* Mg₂Pb₂SnSe₅ [#139], P = 2 GPa: r2SCAN lattice parameter along the a axis 4.157 Å, c-axis length 28.95 Å, density ρ 6.486 g/cc, mean nearest-neighbour (NN) spacing 2.760 Å, min. Sn–1NN distance 2.833 Å, maximum distance from Sn to its first-shell neighbors 2.939 Å
* SnGeSe₂ [#123]: r2SCAN lattice parameter along the a axis 4.125 Å, c-axis length 5.833 Å, density ρ 5.843 g/cc, mean nearest-neighbour (NN) spacing 2.916 Å
* HfWSe4 [P2/m], +1.5% biaxial strain in the (001) plane: r²SCAN+rVV10 lattice parameter along the a axis 6.220 Å, b-axis lattice constant 3.582 Å, c-axis length 6.175 Å, density ρ 8.187 g/cc, mean nearest-neighbour (NN) spacing 2.588 Å, min. Hf–1NN distance 2.647 Å
* NiSi₂P₃ [#8], Imm2-type ordering: r2SCAN lattice parameter along the a axis 6.338 Å, b-axis lattice constant 11.07 Å, c-axis length 3.508 Å, density ρ 3.366 g/cc, mean nearest-neighbour (NN) spacing 2.206 Å
* low cristobalite (SiO₂): PBEsol lattice parameter along the a axis 5.046 Å, c-axis length 7.036 Å, density ρ 2.227 g/cc, mean nearest-neighbour (NN) spacing 1.620 Å [experimental value: a = 4.973, c = 6.95 Å (low-cristobalite, X-ray diffraction), density = 2.3 g/cm³ (cristobalite, tetragonal)]
* HfTiPt₉In [#139]: r2SCAN lattice parameter along the a axis 5.633 Å, c-axis length 23.89 Å, density ρ 18.37 g/cc, mean nearest-neighbour (NN) spacing 2.762 Å, min. Ti–1NN distance 2.722 Å, maximum distance from Ti to its first-shell neighbors 2.832 Å
* In₃Ga₂AsSb₄ [#160], ε_biax = -0.5% in the (0001) plane: r2SCAN lattice parameter along the a axis 4.432 Å, c-axis length 54.81 Å, density ρ 5.587 g/cc, mean nearest-neighbour (NN) spacing 2.663 Å, min. As–1NN distance 2.462 Å, maximum distance from As to its first-shell neighbors 2.691 Å
* Cr₃Mn₄ [#139]: r2SCAN lattice parameter along the a axis 2.784 Å, c-axis length 19.58 Å, density ρ 8.225 g/cc, mean nearest-neighbour (NN) spacing 2.375 Å
* HfNb₃O₈ [#166], ε_biax = +2% in the (0001) plane: r2SCAN lattice parameter along the a axis 3.658 Å, c-axis length 32.56 Å, density ρ 7.728 g/cc, mean nearest-neighbour (NN) spacing 2.105 Å, min. Hf–1NN distance 2.141 Å, maximum distance from Hf to its first-shell neighbors 2.222 Å
* Ba₂TiTaO₆ [#225]: r2SCAN lattice parameter along the a axis 8.108 Å, density ρ 7.471 g/cc, mean nearest-neighbour (NN) spacing 2.191 Å, min. Ti–1NN distance 2.033 Å, maximum distance from Ti to its first-shell neighbors 2.033 Å
* rock-salt ZnO [Fm-3m]: HSE06 lattice parameter along the a axis 4.274 Å, density ρ 6.921 g/cc, mean nearest-neighbour (NN) spacing 2.137 Å, min. Zn–1NN distance 2.137 Å, maximum distance from Zn to its first-shell neighbors 2.137 Å [experimental value: a = 4.275 Å (rocksalt, powder, 298 K, quenched to 1 bar, X-ray diffraction), density = 6.91 g/cm³ (rock salt)]
* Cu₂HgSnS₄ [#39]: r2SCAN lattice parameter along the a axis 7.903 Å, b-axis lattice constant 7.903 Å, c-axis length 11.05 Å, density ρ 5.531 g/cc, mean nearest-neighbour (NN) spacing 2.324 Å [experimental value: Cu2HgSnS4 (stannite, I-42m): density = 5.646 g/cm³ (300 K, X-ray)]
* WTiSSe₃ [#12]: r²SCAN+D3(BJ) lattice parameter along the a axis 26.15 Å, b-axis lattice constant 3.318 Å, c-axis length 5.836 Å, density ρ 6.722 g/cc, mean nearest-neighbour (NN) spacing 2.485 Å, cell angle beta (conventional cell) 102.3 degrees
* Sr4Zn8SnGeSi6 [I-42m]: r2SCAN lattice parameter along the a axis 6.130 Å, c-axis length 21.16 Å, density ρ 5.150 g/cc, mean nearest-neighbour (NN) spacing 2.663 Å, min. Zn–1NN distance 2.429 Å, maximum distance from Zn to its first-shell neighbors 2.698 Å
* Y₂Pt₄ZnGa₃ [#115], -1.2% [110] uniaxial strain: r2SCAN lattice parameter along the a axis 4.049 Å, c-axis length 11.06 Å, density ρ 11.29 g/cc, mean nearest-neighbour (NN) spacing 2.611 Å, min. Y–1NN distance 3.057 Å, maximum distance from Y to its first-shell neighbors 3.462 Å
* Pt₈SeS₇ [#1], +1.6% [010] uniaxial strain: HSE06 lattice parameter along the a axis 6.402 Å, b-axis lattice constant 6.587 Å, c-axis length 6.610 Å, density ρ 11.10 g/cc, mean nearest-neighbour (NN) spacing 2.325 Å, min. S–1NN distance 2.303 Å